Simulation summary

Task: estimate the transition-state theory on optB88-vdW//r2SCAN+rVV10 result for the reaction Hacac → acac* + H* (by O-H scission; Hacac = acetylacetone (enol)) on Mo(110) (clean surface) (1.12 nm² cell, gas at 10 Pa) (remark: r2SCAN+rVV10 missed its lab check on sticking probabilities; with estimated vibrations).
Answer: log10 of the rate constant of the reaction from the adsorbed state in s⁻¹ (250 °C) 8.8

Q: What does transition-state theory on optB88-vdW//r2SCAN+rVV10 give for the reaction [C7H5O2]* + Ru(EtCp)2 → EtCp* + [C7H5O2]Ru(EtCp) (Ru(EtCp)2 = bis(ethylcyclopentadienyl)ruthenium) at a full inhibitor layer of benzoic acid (bound by PhCOOH + NH2* → C7H5O2* + NH3; 4.3 per nm²), less one molecule per cell, on amorphous Si3N4 with 4.3 NH2 and 4.3 NH per 100 Å² of surface (1.16 nm² cell, gas at 10 Pa) (remark: not checked against measurements; from a constrained structure, not a true saddle; its edge-sharing tetrahedra may be unusually reactive; one patch of a glass that a learned potential made; the slab has a lower form; with estimated vibrations)?
A: The log10 of the rate constant of the reaction from the adsorbed state in s⁻¹ (250 °C) is -52.8.

Task: estimate the transition-state theory on rev-vdW-DF2//r2SCAN+rVV10 result for the reaction Ru(tmm)(CO)3 → Ru(tmm)(CO)2* + CO (Ru(tmm)(CO)3 = tricarbonyl(trimethylenemethane)ruthenium) at a full inhibitor layer of 2,2,6,6-tetramethyl-3,5-heptanedione (enol) (bound by Hthd + OH* → C11H19O2* + H2O; 1.4 per nm²), less one molecule per cell, on amorphous SiO2 with 4.1 OH per nm² (1.45 nm² cell, gas at 10 Pa) (remark: not checked against measurements; from a constrained structure, not a true saddle; one patch of a glass that a learned potential made; the constraint may raise the top; the slab has a lower form; with estimated vibrations).
Answer: log10 of the rate constant of the reaction from the adsorbed state in s⁻¹ (250 °C) -9.8

Task: estimate the transition-state theory on optB88-vdW//r2SCAN+rVV10 result for the reaction WF6 → WF5* + F* on a-Al2O3 with a surface OH coverage of 7.2 per nm² (1.11 nm² cell, gas at 10 Pa) (remark: r2SCAN+rVV10 missed its lab check on sticking probabilities; a higher saddle may lie on the way; includes a surface proton's move; one patch of a glass that a learned potential made; other bonds change too; the saddle may be that of another motion; the slab has a lower form).
Answer: log10 of the rate constant of the reaction from the adsorbed state in s⁻¹ (250 °C) 10.0

Task: estimate the transition-state theory on rev-vdW-DF2//r2SCAN+rVV10 result for the reaction O-H* + HfCp(NMe2)3 → O-Hf(C5H5)(NMe2)2* + HNMe2 (HfCp(NMe2)3 = (cyclopentadienyl)tris(dimethylamido)hafnium) at a full inhibitor layer of methanethiol (bound by MeSH + OH* → CH3S* + H2O; 3.3 per nm²) on a-HfO2 with a surface OH coverage of 6.7 per nm² (1.19 nm² cell, gas at 10 Pa) (remark: not checked against measurements; a spectator ligand has slipped on or left its metal; one patch of a glass that a learned potential made; the top may be a constrained point on the way into the layer; with estimated vibrations).
Answer: log10 of the rate constant of the reaction from the adsorbed state in s⁻¹ (250 °C) -8.7

Task: estimate the transition-state theory on rev-vdW-DF2//r2SCAN+rVV10 result for the reaction Mo(NtBu)2(NMe2)2 → Mo(NtBu)2(NMe2)* + NMe2* (Mo(NtBu)2(NMe2)2 = bis(tert-butylimido)bis(dimethylamido)molybdenum) at a full inhibitor layer of (dimethylamino)trimethylsilane (bound by SiMe3(NMe2) → SiC5H14N* + ½ H2; 2.0 per nm²) on W(110) (clean surface) (1.48 nm² cell, gas at 10 Pa) (remark: not checked against measurements; an unconfirmed saddle; its electronic state is in doubt; the inhibitors move aside, over an unknown barrier; with estimated vibrations).
Answer: log10 of the rate constant of the reaction from the adsorbed state in s⁻¹ (250 °C) -15.2

Q: What does transition-state theory on rev-vdW-DF2//r2SCAN+rVV10 give for the reaction [C4H7O2]* + HfCp(NMe2)3 → NMe2* + [C4H7O2]Hf(C5H5)(NMe2)2* (HfCp(NMe2)3 = (cyclopentadienyl)tris(dimethylamido)hafnium) at a full inhibitor layer of butanoic acid (bound by nPrCOOH → C4H7O2* + ½ H2; 6.3 per nm²) on Ru(0001) (clean surface) (1.57 nm² cell, gas at 10 Pa) (remark: not checked against measurements; a surface atom is drawn up, over an unknown barrier; from a constrained structure, not a true saddle; its electronic state is in doubt; with estimated vibrations)?
A: The log10 of the rate constant of the reaction from the adsorbed state in s⁻¹ (250 °C) is -109.8.

Q: What does transition-state theory on optB88-vdW//r2SCAN+rVV10 give for the reaction [C5H7O2]* + Ru(EtCp)2 → EtCp* + [C5H7O2]Ru(EtCp)* (Ru(EtCp)2 = bis(ethylcyclopentadienyl)ruthenium) at a full inhibitor layer of acetylacetone (enol) (bound by Hacac → C5H7O2* + ½ H2; 3.4 per nm²), less one molecule per cell, on pristine (100) surface of TiN (1.78 nm² cell, gas at 10 Pa) (remark: not checked against measurements; a structure isn't fully relaxed; from a constrained structure, not a true saddle; its electronic state is in doubt; with estimated vibrations)?
A: The log10 of the rate constant of the reaction from the adsorbed state in s⁻¹ (250 °C) is -30.7.